DFT results

According to DFT-HSE06, C<sub>Se</sub> in Mg1 Se8 Zn7 in F-43m, cubic (an ordered alloy, on the 16e site with 3 Zn + 1 Mg neighbours at a mean 2.47 Å) has a C–Zn nearest-neighbour bond length for charge -1 of 1.99 Å, a magnitude of the C displacement from its lattice site for defect charge -1 of 0.12 Å, a C–Zn nearest-neighbour bond length for charge -2 of 1.94 Å and a magnitude of the C displacement from its lattice site for defect charge -2 of 0.08 Å.